Computed values

1. ZrTiN2 (R-3m), -1.2% biaxial strain in the (0001) plane: r2SCAN meta-GGA density of states within about 0.2 eV of the Fermi energy 0.385 states/eV per atom
2. HfWRu2 (Pmmm): GGA-PBEsol density of states within about 0.2 eV of the Fermi energy 0.990 states/eV per atom, avg. Fermi velocity vF 3.849 10⁵ m/s
3. Pb2CGe (P-4m2): optB88-vdW density of states within about 0.2 eV of the Fermi energy 0.254 states/eV per atom, G_Hill 18.52 GPa, E_Hill 48.95 GPa, elastic stiffness coefficient c11 69.40 GPa, elastic stiffness coefficient c12 37.76 GPa, elastic stiffness coefficient c13 36.00 GPa
4. TaVN₂ (Amm2), -0.8% (001) biaxial strain: r2SCAN meta-GGA density of states within about 0.2 eV of the Fermi energy 0.076 states/eV per atom, elastic strain energy 3.338 meV atom⁻¹, half-trace of the in-plane stress tensor (compression negative) -6.600 GPa